Calculated properties

With DFT (PBEsol), we obtain for AlInGa2Sb4 (aluminum indium gallium antimonide) (P222, #16) a unit cell dimension a of 3.106 angstrom, a length of lattice vector b of 7.833 angstrom, a c-axis lattice parameter of 7.874 angstrom, a density of 6.659 g/cm³ and an average nearest-neighbor distance ⟨dNN⟩ of 2.842 angstrom. With AM05, we obtain for calcium hexaboride (Pm-3m, #221) an aggregate compressional wave velocity VP of 10.34 km/s, a transverse acoustic velocity vT in polycrystalline form of 5.838 km/s and a θD from elastic constants of 894.9 K. Measurements on it find a Debye temperature of 1085 K. Calculations on MnVAsP (P3m1, #156) with optB86b-vdW yield a net magnetic moment μ of 0.40 μB per atom. Calculations on SrCaTiSnO6 (I-4, #82) with DFT (PBE) yield a unit cell dimension a of 5.585 angstrom, a c-axis lattice parameter of 8.079 angstrom, a density of 5.143 g/cm³ and an average nearest-neighbor distance ⟨dNN⟩ of 2.095 angstrom. With DFT (r2SCAN), we obtain for SrBaRu2O6 (strontium barium ruthenium oxide) (Fm-3m, #225) (remark: doubtful) a maximum site-projected spin moment of 1.750 Bohr magnetons. Calculations on MoSeTe (P-6m2, #187) (strained +1.8% in shear between [11-20] and [1-100]) with rev-vdW-DF2 yield an energy relative to the unstrained structure of 1.336 meV per atom and a shear stress component of 1.019 GPa. With DFT (PBEsol), we obtain for Mg3SeTe2 (P-3m1, #164) (remark: without LO-TO splitting) a highest-frequency Γ mode without LO–TO splitting of 290 cm-1. With revPBE, we obtain for a two-dimensional structure of cobalt chloride a maximum site-projected spin moment of 2.541 Bohr magnetons. With SevenNet-l3i5 (machine-learned potential), we obtain for SbRuFe2O6 (R3, #146) (remark: without LO-TO splitting) a highest-frequency Γ mode without LO–TO splitting of 568 cm-1. Calculations on a two-dimensional structure of CrNiBr6 (chromium nickel bromide) with DFT (PBE) yield a net magnetic moment μ of 0.26 μB per atom. Calculations on Pt2Pd3Ge2Si3 (P3m1, #156) with optB86b-vdW (remark: doubtful: it includes the strain energy of another functional's geometry) yield a formation energy of -0.19 eV per atom. Calculations on Zr3NbO8 (zirconium niobium oxide) (P4/mmm, #123) (pressurized to 4.5 GPa) with DFT (PBE) (remark: doubtful) yield a DOS within ~0.4 eV of EF of 0.271 states/eV per atom. Calculations on ZrPtS4 (zirconium platinum sulfide) (P-1, #2) with rev-vdW-DF2 (remark: doubtful: it includes the strain energy of another functional's geometry) yield a formation energy of -1.04 eV per atom. Calculations on lanthanum lutetium oxide (P3m1, #156) with PET-OMat-S (machine-learned potential) (remark: without LO-TO splitting) yield a highest-frequency Γ mode without LO–TO splitting of 515 cm-1. With DFT (PBEsol), we obtain for CoCu5 (P-3m1) a density of 9.322 g/cm³, an average nearest-neighbor distance ⟨dNN⟩ of 2.502 angstrom, a unit cell dimension a of 2.502 angstrom, a c-axis lattice parameter of 12.38 angstrom and a mean bond length between the Co site and its 12 nearest neighbours of 2.503 angstrom. Calculations on the Be-Er-V compound Be8ErV4 (I4/mmm, #139) with DFT (PBE) yield a cell volume per atom of 12.3 Å^3/atom. With PBE0, we obtain for Sn7Si (tin silicide) (P3m1, #156) (biaxially strained by +0.75% in the (0001) plane) (remark: doubtful) a calculated Eg (direct) of 0.334 eV. With GFN1-xTB (tight binding), we obtain for TaSi4C2Ge3 (R3m) a cell volume per atom of 15.7 Å^3/atom. Calculations on Y2ScAlO6 (I4/m) with DFT (PBEsol) (remark: doubtful) yield an orientationally averaged effective hole mass (harmonic average) of 1.050 m_0. With rigid-ion Morse (force field), we obtain for Sr2CaO3 (P-3m1) (-1.2% biaxial strain in the (0001) plane) a cell volume per atom of 15.6 Å^3/atom. With DFT (PBEsol), we obtain for the Ta-W-Ir compound TaWIr2 (P4/mmm, #123) a DOS within ~0.2 eV of EF of 0.628 states/eV per atom and an average vF of 6.210 10⁵ m/s. Calculations on Tl2CdSe2O6 (R-3m, #166) with PW91 yield a calculated VBM–CBM gap of 3.02 eV. Calculations on the Zr-Cd compound Zr2Cd (I4/mmm, #139) with DFT (PBE) yield a DOS within ~0.2 eV of EF of 0.930 states/eV per atom. Calculations on NaCl-type cesium iodide with HSE06@PBE yield a calculated VBM–CBM gap of 4.93 eV. Experimentally, CsI (Pm-3m) has a band gap of 6.2 eV.